Compound, Symmetry, Method, Result, expt.
V₂Cr₂C₃, No. 63, r2SCAN meta-GGA, mass density 6.12 g/cm3; decomposition energy ΔEd (compound minus competing phases) 81 meV/atom; cohesive energy per atom 5.86 eV atom⁻¹; electronic DOS g(EF) 0.52 per eV per atom, -
Y₃GaO, No. 63, r2SCAN meta-GGA, mass density 5.55 g/cm3; decomposition energy ΔEd (compound minus competing phases) 36 meV/atom; cohesive energy per atom 5.19 eV atom⁻¹; electronic DOS g(EF) 0.51 per eV per atom, -
LaSnBi, Cmcm, r2SCAN meta-GGA, mass density 8.17 g/cm3; decomposition energy ΔEd (compound minus competing phases) 38 meV/atom; cohesive energy per atom 3.99 eV atom⁻¹; electronic DOS g(EF) 0.34 per eV per atom, -
tetragonal Cu₃SnS₄, -, HSE06+D3, mass density 4.87 g/cm3, "density 4.645 g/cm³ (tetragonal, calculated from X-ray cell)"